DFT results

Task: estimate the GGA-PBEsol result for the calcium mercury arsenide CaHgAs in P6₃/mmc (remark: doubtful: the cell is unstable against strain in DFT).
Answer: elastic constant C11 54.82 GPa, elastic constant C12 114.4 GPa, elastic constant C13 24.16 GPa, elastic constant C33 47.62 GPa and elastic constant C44 23.65 GPa

Task: estimate the LDA result for intermetallic AgCu₂Sn in P-6m2 (+1.6% biaxial (0001) strain at constant perpendicular cell length).
Answer: density of states within about 0.2 eV of the Fermi level 0.423 states/eV per atom, mean Fermi velocity 9.120 10⁵ m/s, energy relative to the unstrained cell 6.125 meV/atom and mean in-plane stress, positive in tension 3.354 GPa

Q: What does RPBE give for Sc5In2N7 in I4/mmm (remark: doubtful: the gap is so narrow that the bands may be inverted)?
A: The hole mass (harmonic mean over directions) is 0.377 m_e.

Task: estimate the PET-OMat-S (machine-learned potential) result for intermetallic DyFePt₄ in P-6m2.
Answer: shear modulus (Hill average) 53.56 GPa, Young's modulus (Hill average) 144.8 GPa, elastic constant C11 233.9 GPa, elastic constant C12 116.3 GPa, elastic constant C13 117.9 GPa and elastic constant C33 303.4 GPa

Q: What does bond-order (force field) give for ordered CdSe₀.₅Te₀.₅ in R3m (+2% isotropic strain within the (0001) plane)?
A: The energy relative to the unstrained cell is 6.348 meV/atom and the mean in-plane stress, positive in tension is 1.601 GPa.

Task: estimate the HSE06@PBE result for the barium silver zirconium telluride BaAg₂ZrTe₄ in Cmm2.
Answer: computed smallest direct gap 2.480 eV

Q: What does SCAN give for Ba₃S₂Se in P-6m2?
A: The electron effective mass is 0.64 electron masses.

Q: What does GGA-PBEsol give for the sodium bismuth sulfide NaBiS₂ in P4/mmm (under an applied pressure of 3 GPa)?
A: The volume is 21 Å³ per atom.